DFT results

## amorphous phase of In-Ga-Zn-O with 1:4:1 cation stoichiometry, In atom (bonded to 5 O; 2.84 Å from the defect) at an O vacancy (charge +2; the missing O was bonded to 3 Ga; nearest metals Ga at 1.8 Å, Ga at 2.1 Å, Ga at 2.3 Å, In at 2.8 Å and Ga at 3.3 Å)
DFT-r2SCAN results
remark: such values missed their lab check, which had only other elements; a learned potential made the glass; includes a lasting rearrangement of the glass
¹¹⁵In C_Q: -95 MHz
electric field gradient asymmetry parameter: 0.86

## amorphous phase of InGaZnO₄ (3 K/ps quench), In atom (with a share of the trapped electrons; neighbours O at 2.13, 2.20, 2.23, 2.35 and 2.46 Å; nearest metal Ga at 2.72 Å; 3.21 Å from the defect) at interstitial H (charge -1; as a hydroxyl; nearest metals Ga at 2.6 Å, Ga at 2.6 Å, Zn at 3.1 Å, Zn at 3.1 Å and Zn at 3.2 Å)
DFT-r2SCAN results
remark: such values missed their lab check, which had only other elements; a learned potential made the glass; metals trap two of the electrons, and in HSE06 such forms are almost never as stable as charge +1; includes a lasting rearrangement of the glass
¹¹⁵In C_Q: -196 MHz
electric field gradient asymmetry parameter: 0.61

## amorphous phase of In-Ga-Zn-O with 2:2:1 cation stoichiometry, In atom (with a share of the trapped electrons; neighbours O at 2.21, 2.24, 2.30, 2.47 and 2.63 Å; nearest metal Zn at 2.73 Å; 3.31 Å from the defect) at interstitial H (charge -1; as a hydroxyl; nearest metals Ga at 2.3 Å, Ga at 2.8 Å, In at 2.9 Å, Zn at 2.9 Å and In at 3.3 Å)
LAK on r²SCAN geometries results
remark: such values missed their lab check, which had only other elements; a learned potential made the glass; metals trap two of the electrons, and in HSE06 such forms are almost never as stable as charge +1; includes a lasting rearrangement of the glass
¹¹⁵In C_Q: -328 MHz
electric field gradient asymmetry parameter: 0.28

## amorphous In-Ga mixed oxide with a molar In-to-Ga ratio of 3:1, In atom (bonded to 5 O; 3.74 Å from the defect) at an O vacancy (charge 0; the missing O was bonded to 2 In and 1 Ga; nearest metals Ga at 1.6 Å, In at 2.2 Å, In at 2.6 Å, Ga at 3.0 Å and In at 3.6 Å)
LAK on r²SCAN geometries results
remark: such values missed their lab check, which had only other elements; a learned potential made the glass; the sign means little, as η is near 1
¹¹⁵In C_Q: -328 MHz